the reaction Ni(CH2CHCH2)(Cp)* + H* → Ni(CH2CHCH2)* + CpH* on Al/Ni-terminated NiAl(110) precovered with 10.7 H per nm², 0.94 nm² cell / harmonic transition-state theory on RPBE//rev-vdW-DF2 (remark: the layer rearranges into a higher form than its reference, and a lower one may exist; the path may rise further; only an estimate, as no saddle converged; may be too fast, as any rise to the separated fragments isn't counted) / log10 of the forward rate constant in site⁻¹ s⁻¹ at 200 °C and unit coverages -4.3 / log10 of the forward rate constant in site⁻¹ s⁻¹ at 300 °C and unit coverages -1.4 / log10 of the forward rate constant in site⁻¹ s⁻¹ at 400 °C and unit coverages 0.7
reaction Ir(hfac)(CO)2* → Ir(hfac)(CO)* + CO* on Ir(111) precovered with 4.3 C2H5 per nm², 1.61 nm² cell, hfac: hexafluoroacetylacetonate / harmonic transition-state theory on optB88-vdW//rev-vdW-DF2 (remark: the same calculation in rev-vdW-DF2 missed its lab check on clean surfaces' barriers; may be too fast, as any rise to the separated fragments isn't counted) / 200 °C forward rate constant, log10(k/s⁻¹) 10.1 / 300 °C forward rate constant, log10(k/s⁻¹) 10.6 / 400 °C forward rate constant, log10(k/s⁻¹) 11.0
reaction RuCp2* → Ru(Cp)* + (Cp)* on Al-terminated RuAl(100) precovered with 22.3 Ru per nm², 1.61 nm² cell / harmonic transition-state theory on RPBE//rev-vdW-DF2 (remark: an adsorbate's ring lies on the surface, and has nearly left its metal; it may split as it lands; the program warned about an electronic state; the search may have missed a lower arrangement of the layer; may be too fast, as any rise to the separated fragments isn't counted) / 200 °C forward rate constant, log10(k/s⁻¹) 12.1 / 300 °C forward rate constant, log10(k/s⁻¹) 12.2 / 400 °C forward rate constant, log10(k/s⁻¹) 12.3
the reaction Mo(cyclo[CCHCHCHCH])* → Mo* + cyclo[CCHCHCHCH]* on Mo(110) / harmonic transition-state theory on rev-vdW-DF2 (remark: this method missed its lab check on barriers; an adsorbate's ring lies on the surface, and has nearly left its metal; the saddle has no imaginary mode on a rigid slab) / 200 °C forward rate constant, log10(k/s⁻¹) 10.1 / 300 °C forward rate constant, log10(k/s⁻¹) 10.5 / 400 °C forward rate constant, log10(k/s⁻¹) 10.7